At the r²SCAN level, substitutional Nb on the Ti site (site 3 of 4) in Ti₄HfC₂N₃ (space group #160) (1-in-16 replacement) shows a density of electronic states g(E) within roughly 0.4 eV on either side of the Fermi level of 0.338 states/eV per atom.

According to PBEsol, substitutional Be on the Pd site in PdTa (space group #129) (1-in-16 replacement) has a density of electronic states g(E) within roughly 0.4 eV on either side of the Fermi level of 0.641 states/eV per atom.